DFT results

compound  space group  theory  energy separation between the two highest valence bands [eV]
Cs3TlNp2O9  P-3m1  DFT-r2SCAN  0.40
Li3AuO3  P42/mnm  DFT-r2SCAN  0.12
CaSr₈P₆  R3̄  r2SCAN+rVV10  0.61
Al₃TbCl₁₂  P3₁12  r2SCAN+rVV10  0.00
wurtzite MgSe  P6₃mc  r2SCAN+rVV10  0.00
C₂₆H₂₆F₆N₈O₆Si  P1̄  r2SCAN+rVV10  0.28
Mg₇Ba₂F₁₈  P1̄  DFT-r2SCAN  0.00
DyCoC₆N₆  P6₃/mmc  DFT-r2SCAN  0.00
α-MgH₂  P4₂/mnm  DFT-r2SCAN  0.75
RbK2YV2O8  P-3m1  DFT-r2SCAN  0.00
PtK₂ICl₃  Amm2  r2SCAN+rVV10  0.52
CuInS2  Pnma  DFT-r2SCAN  0.00
C₂H₃N₅O₂  P2₁/c  r2SCAN+rVV10  0.00
In₂YTlBr₆  R3  r2SCAN+rVV10  0.11
C6H10N2Na2O10S2Zn  P21/c  r2SCAN+rVV10  0.00
Zn₂BiNaF₈  Cmmm  DFT-r2SCAN  0.86
UMg₂Li₂S₆  C2/m  DFT-r2SCAN  0.34
Ba3In2Sb4  C2/c  r2SCAN+rVV10  0.35
Ti₂K₂S₅  C2/c  DFT-r2SCAN  0.00
Ba7Ti(BO3)6  R-3  DFT-r2SCAN  0.00
CuYBaTe₂Se  Cmcm  r2SCAN+rVV10  0.02
RbAuBr2Cl  C2/m  r2SCAN+rVV10  0.82
Ti₂ON₂  P1  DFT-r2SCAN  0.12
C₁₂H₈O₄  P1̄  r2SCAN+rVV10  0.46